Q: What does r²SCAN+rVV10 give for a substitutional ruthenium impurity at the indium site in indium(III) phosphide (remark: this charge state isn't settled)?
A: The d_min(Ru–P), q = -1 is 2.27 Å and the Ru dopant offset from the lattice site at q = -1 is 0.19 Å.

Task: estimate the DD-RSH-CAM result for a substitutional ruthenium impurity at the gallium site in gallium(III) phosphide.
Answer: d_min(Ru–P), q = -2 2.24 Å and Ru dopant offset from the lattice site at q = -2 0.20 Å

Task: estimate the HSE06 result for a substitutional ruthenium impurity at the aluminum site in zinc-blende aluminium phosphide (F-43m).
Answer: d_min(Ru–P), q = +1 2.28 Å, Ru dopant offset from the lattice site at q = +1 0.05 Å, d_min(Ru–P), q = 0 2.29 Å, Ru dopant offset from the lattice site at q = 0 0.08 Å, d_min(Ru–P), q = -1 2.30 Å and Ru dopant offset from the lattice site at q = -1 0.03 Å